{"compound": "bare Ir(111)", "system": "surface Ir atom (bonded to 9 Ir, and to I of the adsorbate; level with the adsorbate-free surface's top heavy atom; one of 3 alike) beside intact adsorbed HfI4, coverage 0.98 per nm²", "method": "PBEsol ΔSCF on r2SCAN+rVV10 geometries", "remark": "its lab check passed, but had no case like this; partly dissociated, with a bond stretched by over 18%; at best metastable, as a reacted form is lower", "Fermi-referenced Ir 4f7/2 XPS binding energy calibrated to a single measured peak [eV]": 60.42, "Ir 4f7/2 core-level shift with respect to the substrate line [eV]": -0.39}